- interstitial oxygen in the asymmetric Σ75 52.2° grain boundary (3 -4 0)/(2 -11 10) of body-centred cubic molybdenum, site ranked 42 of 142 by stability with a machine-learned interatomic potential (1 = most stable), 0.67 solute atoms/nm²: r²SCAN + Landauer transport (remark: this method missed its lab check on pure metals' clean boundaries) impurity-induced excess boundary resistance (resistance × area) 0.042 fΩ m², resistance-area product 0.986 fΩ m², mean electron reflectivity seen from the (3 -4 0) grain 54.1 %, mean electron reflectivity seen from the (2 -11 10) grain 53.4 %, area-normalised Landauer conductance, G/A 0.5448 ×10¹⁵ S/m²
- isolated neutral I–Hg atom pair, lowest-lying electronic state obtained: scalar-relativistic r²SCAN HOMO energy at 0.4 Å -4.07 eV, HOMO energy at 0.45 Å -3.69 eV, HOMO energy at 0.5 Å -3.68 eV, HOMO energy at 0.6 Å -3.84 eV, HOMO energy at 0.7 Å -2.41 eV, HOMO energy at 0.8 Å -2.15 eV
- a-TiO2 slab with 4.1 surface OH per nm², reaction HfCl4 → HfCl3* + Cl*, 1.46 nm² of surface per supercell: optB88-vdW//r²SCAN+rVV10 (remark: r2SCAN+rVV10 missed its lab check on barriers; one patch of a glass that a learned potential made) energy barrier with respect to the adsorbed state 0.63 eV, ETS relative to the separated reactants -1.33 eV
- Cu (space group Fm-3m), S-S pair (S on Cu's site), 108-site supercell, 3.12 Å apart, on lattice sites 2.53 Å apart, sharing no host neighbours: RPBE on rescaled r²SCAN geometries (remark: the same calculation in r2SCAN missed its lab check on indium's pairs in Cu and Ag; the interaction reaches far, so further shells and periodic images may matter) binding energy (positive for attraction) 0.332 eV